First-principles data

## Sc2InN3 (scandium indium nitride) (I4/mmm), ε_[001] = -1.5%, uniaxial
PBE results
lowest optical phonon at the zone centre (negative if imaginary): 129.9 cm⁻¹

## Au2AgSn (P-6m2)
SevenNet-l3i5 (machine-learned potential) results
bulk modulus: 86 GPa

## wurtzite tin monocarbide
revPBE results
remark: doubtful: it includes the strain energy of another functional's geometry
energy of formation: 0.75 eV per atom

## β-gallium sesquioxide
PBE results
calculated smallest direct gap: 2.032 eV
measured: smallest direct gap = 4.76 eV (β, monoclinic)

## CrMoC2 (chromium molybdenum carbide) (R-3m)
PBEsol results
energy of formation: 0.07 eV per atom

## MgCd4ZnS6 (magnesium cadmium zinc sulfide) (P3m1)
PBEsol results
bulk modulus: 63 GPa

## CoNiTi2O6 (R3), +1.2% uniaxial strain along [0001]
HSE03 results
remark: not the ground state
calculated band gap: 3.29 eV

## B6Sb (R-3m)
PET-OMAD-S (machine-learned potential) results
elastic constant C44: 117.6 GPa
Poisson's ratio (Hill average): 0.186
longitudinal speed of sound in a polycrystal: 8.622 km/s
transverse speed of sound in a polycrystal: 5.354 km/s
elastic Debye temperature: 810.6 K

## BeCGeTe (I2_12_12_1), ε_biax = +1.5% in the (010) plane
PET-MAD-S 1.6 (machine-learned potential) results
volume: 17.0 Å³ per atom

## LaPb2TaO6 (C2/m)
LAK results
mean electron mass: 0.39 electron masses

## MoVS4 (molybdenum vanadium sulfide) (P-6m2), +3% (0001) biaxial strain, out-of-plane dimension fixed
rev-vdW-DF2 results
net moment: 0.13 μB per atom

## SSe3SnZr (P3m1)
SevenNet-l3i5+D3(BJ) (machine-learned potential) results
volume: 24.7 Å³ per atom